Calculated properties

formula  space group  theory  remark  enthalpy of formation [eV/atom]
trigonal PdCuNiSn2  P3m1, #156  rMS-RPBEl  -  -0.23
monoclinic BaSr3Mg2As4  Cm, #8  r2SCAN  -  -1.26
trigonal Zn3Se2Te  P3m1, #156  PET-OMat-S (machine-learned potential)  -  -0.61
orthorhombic YZn3Co2  Cmmm, #65  PET-OMat-S (machine-learned potential)  -  -0.21
hexagonal BaNiCu  P-6m2, #187  PBEsol  -  0.11
monoclinic TaOI3  C2/m, #12  MACE-MPA-0+D3(BJ) (machine-learned potential)  -  -1.46
PbCdSnS3  P3m1  RPA@r2SCAN  -  -0.64
monoclinic In3Ga3Sb2As2P2  Cm, #8  r2SCAN  -  -0.31
tetragonal TaNi2Cu  I-4m2, #119  r2SCAN  -  -0.13
trigonal CdMg7S5Se3  P3m1, #156  r2SCAN  -  -1.48
cubic Ca6SnS8  Fm-3m, #225  MS-B86bl  -  -1.81
tetragonal SrRhSi3  I4mm, #107  PBEsol  -  -0.68
orthorhombic Cu2O3  Fdd2, #43  HSE06  -  -0.26
BaZnO2  Cmcm  r2SCAN  -  -2.26
triclinic TaNbAs2P2  P-1, #2  r2SCAN  -  -0.66
TiIrFeGe  I-4m2  RPA@r2SCAN  -  -0.49
tetragonal TaIr2Ga  P4/mmm, #123  PET-OMat-S (machine-learned potential)  -  -0.58
monoclinic ZrTe2Se  P21/m, #11  HSE06+D3(BJ)  -  -1.01
trigonal Ti2Ru  P-3m1, #164  PET-OMat-S (machine-learned potential)  -  -0.46
KNaAu2S2  Amm2  vdW-DF  -  -0.85
hexagonal HfZrGa  P63/mmc, #194  HSE06  -  -0.42
tetragonal Ag3Pd  I4/mmm, #139  PET-OMat-S (machine-learned potential)  -  -0.07
LaZnSi  I41md  LDA  doubtful: it includes the strain energy of another functional's geometry  -0.63
triclinic NaLiCdSnS3Se  P1, #1  r2SCAN  -  -0.95
SnGe4S2Se3  R3m  LDA  doubtful: it includes the strain energy of another functional's geometry  -0.37
cubic ordered SrBr1.75Cl0.25  P-43m, #215  r2SCAN  -  -2.57
hexagonal Sc2O  P63mc, #186  PBEsol  -  -2.03
ZrTiGe2Sb2  P4mm  optB86b-vdW  -  -0.55
tetragonal Hf4AgCu  P4/mmm, #123  r2SCAN-L  -  -0.11
cubic Cs2SrCdCl6  Fm-3m, #225  optB88-vdW  -  -2.19
CdIn2PbAs4  I-42m  PBEsol  -  -0.06
monoclinic HfSnSe4  C2/m, #12  rVV10  -  -0.74